First-principles data

TaCl5 adsorbed on Si-terminated TaSi2(10-12) precovered with 11.8 Si per nm², 1.53 nm² cell by r2SCAN+rVV10//rev-vdW-DF2 (remark: the same calculation in rev-vdW-DF2 missed its lab check on clean surfaces; a ligand has nearly left the adsorbed molecule; the clean surface was searched harder than the layer) => adsorption energy relative to that on the clean surface (positive = destabilized) 0.48 eV
Rh(acac)3 adsorbed on Rh(211) precovered with 5.6 NH per nm², 1.78 nm² cell, acac: acetylacetonate by r2SCAN+rVV10//rev-vdW-DF2 (remark: the same calculation in rev-vdW-DF2 missed its lab check on clean surfaces; the slab's lower magnetic state isn't used; it binds differently on the clean surface) => adsorption energy relative to that on the clean surface (positive = destabilized) 1.83 eV
Ti(N(CH3)2)4 adsorbed on Si-terminated C54-TiSi2(111) precovered with 13.2 H per nm², A = 1.82 nm² by rev-vdW-DF2 (remark: this method missed its lab check on clean surfaces; the surface itself rearranges; the layer rearranges into a lower form than its reference; the layer has a lower arrangement that the search missed; the search may have missed a lower arrangement of the layer; may include a further rebuilding of the surface; the clean surface was searched harder than the layer) => adsorption energy relative to that on the clean surface (positive = destabilized) 0.24 eV
Al(C2H5)3* on acac-precovered Al3Sc(111) (mixed Al–Sc termination, 2.5 acac ligands/nm²), 2.03 nm² cell, acac: acetylacetonate by optB88-vdW//rev-vdW-DF2 (remark: the same calculation in rev-vdW-DF2 missed its lab check on clean surfaces; the clean surface's cell may differ in width) => adsorption energy relative to that on the clean surface (positive = destabilized) 0.07 eV
SiH3SiH2 adsorbed on the Co/Si-terminated (100) surface of CoSi precovered with 0.6 iPr-dad per nm², 1.56 nm² cell, iPr-dad: 1,4-diisopropyl-1,4-diazabutadiene by RPBE//rev-vdW-DF2 (remark: the same calculation in rev-vdW-DF2 missed its lab check on clean surfaces; the clean surface's cell may differ in width) => adsorption energy relative to that on the clean surface (positive = destabilized) 0.04 eV
adsorbed SiHCl2 on the mixed Ni/Si-terminated (111) surface of NiSi with an ethylcyclopentadienyl (EtCp) precoverage of 1.9 per nm², A = 1.54 nm² by r2SCAN+rVV10//rev-vdW-DF2 (remark: the same calculation in rev-vdW-DF2 missed its lab check on clean surfaces; the clean surface's cell may differ in width) => adsorption energy relative to that on the clean surface (positive = destabilized) -0.10 eV
Ru(acac)2(CO)2 adsorbed on Ru(10-15) precovered with 5.9 Si per nm², 1.69 nm² cell, acac: acetylacetonate by rev-vdW-DF2 (remark: this method missed its lab check on clean surfaces; an adsorbed state may be short-lived; the clean surface was searched harder than the layer) => adsorption energy relative to that on the clean surface (positive = destabilized) 1.75 eV
AlH(CH3) adsorbate on the IrAl(110) slab with mixed Al–Ir termination and a pre-existing Al adlayer of 3.9 atoms/nm², A = 1.02 nm² by r2SCAN+rVV10//rev-vdW-DF2 (remark: the same calculation in rev-vdW-DF2 missed its lab check on clean surfaces; an adsorbed state may be short-lived; a bond is so stretched that an adsorbate may be little more than its pieces; the clean surface was searched harder than the layer) => adsorption energy relative to that on the clean surface (positive = destabilized) 1.27 eV
hydrogen adatom on Si-terminated CoSi2(111) bearing 6.1 preadsorbed hydrogen atoms per square nanometre, A = 1.49 nm² by optB88-vdW//rev-vdW-DF2 (remark: the same calculation in rev-vdW-DF2 missed its lab check on clean surfaces; the clean surface's cell may differ in width) => adsorption energy relative to that on the clean surface (positive = destabilized) 0.01 eV
HI adsorbed on Mo(110) precovered with 2.3 (Cp) per nm², 1.75 nm² cell by optB88-vdW//rev-vdW-DF2 (remark: the same calculation in rev-vdW-DF2 missed its lab check on clean surfaces; an adsorbed state may be short-lived; the clean surface's cell may differ in width) => adsorption energy relative to that on the clean surface (positive = destabilized) -0.03 eV
CO2 adsorbed on Si-terminated Mo3Si(110) precovered with 17.0 O per nm², 1.35 nm² cell by RPBE//rev-vdW-DF2 (remark: the same calculation in rev-vdW-DF2 missed its lab check on clean surfaces; the surface itself rearranges; the layer rearranges into a lower form than its reference; an adsorbed state may be short-lived; the layer has a lower arrangement that the search missed; the search may have missed a lower arrangement of the layer; may include a further rebuilding of the surface; it binds differently on the clean surface) => adsorption energy relative to that on the clean surface (positive = destabilized) -0.33 eV
Al(N(CH3)2)3 adsorbed on Al-terminated RuAl(100) precovered with 5.0 Cl per nm², A = 1.61 nm² by optB88-vdW//rev-vdW-DF2 (remark: the same calculation in rev-vdW-DF2 missed its lab check on clean surfaces; it binds differently on the clean surface) => adsorption energy relative to that on the clean surface (positive = destabilized) -0.58 eV